Computed values

crystal & symmetry & system & method & magnetic moment per atom [μ_B/atom] \\
\hline
MnIrCoSn & F4̄3m, no. 216 & uniaxial [110] strain of -2% & DFT (PBEsol) & 1.3 \\
TiNbCo3Al3 & Pmm2 & on the lattice of TiNbRu3Al3 & BLYP & 0.3 \\
FrCrS₂ & R3̄m, no. 166 & - & MS2 & 0.7 \\
Ti₅Cr₃C₂N₂ & C2, no. 5 & with the lattice vectors of Ti₅Mo₃C₂N₂ & N12 & 0.2 \\
FeMoO4 & Cmcm & - & HSE06 hybrid DFT & 0.7 \\
SrMnSO₆ & P312, no. 149 & - & r2SCAN meta-GGA & 0.3 \\
VMnAl₂ & P4/mmm, no. 123 & +3% (001) biaxial strain & r2SCAN meta-GGA & 0.8 \\
CrRhNi₂ & F222, no. 22 & (001)-plane biaxial strain: +2.4%, cell clamped out of plane & r2SCAN meta-GGA & 0.2 \\
FePt₃Zn₂ & P4/mmm, no. 123 & - & r2SCAN meta-GGA & 0.6 \\
CrIr₂Ni₉ & P4/mmm, no. 123 & - & WC & 0.2 \\
Mg₂GdCu & I4/mmm, no. 139 & - & DFT (PBEsol) & 0.0 \\
Tl₂MoBr₅I & I4mm, no. 107 & - & HSE06 hybrid DFT & 0.2 \\